DFT results

Compound & System & Method & Remark & Result \\
\hline
(2×1) Ge(100) with Cl on every dimer atom, one each, after 6.3 nm⁻² of the Cl is displaced by F & periodic surface cell, 1.28 nm² in area & r²SCAN+rVV10 & - & q_Ge from Bader analysis before modification, averaged over surface Ge that will bond to 1 added F 0.52 e; average Bader charge on surface Ge atoms with 1 added F, after surface modification 0.72 e; ⟨d(Ge–Ge)⟩ of the intact back bonds before modification for surface Ge bonded to 1 of the added F atoms 2.473 angstrom; average length of the unbroken Ge–Ge back bonds after surface modification, for surface Ge atoms with 1 added F attached 2.470 angstrom \\
the gas-phase oxidative addition Pt(CH2CHCH2)2 + HBr → PtH(CH2CHCH2)2Br & - & transition-state theory with Eckart tunneling on r²SCAN-D4//ωB97X-D3(BJ) & the same calculation in ωB97M-V missed its lab check on rates; may be far slower at low pressure & log10(k∞/cm³ molecule⁻¹ s⁻¹) at 100 °C -17.8; log10(k∞/cm³ molecule⁻¹ s⁻¹) at 200 °C -16.8; log10(k∞/cm³ molecule⁻¹ s⁻¹) at 300 °C -16.1; log10(k∞/cm³ molecule⁻¹ s⁻¹) at 400 °C -15.6 \\